Computed values

V_In + 3 H near the a-HfO2/a-In2O3 interface, within non-crystalline In2O3, 3.0 Å from interface no. 1; r2SCAN meta-GGA (remark: one site in one model; includes a wider rearrangement of the stack; an unsure charge correction; not checked against measurements); binding energy (positive if bound) relative to 3 free H atoms (Fermi level at the VBM of amorphous In2O3) 15.25 eV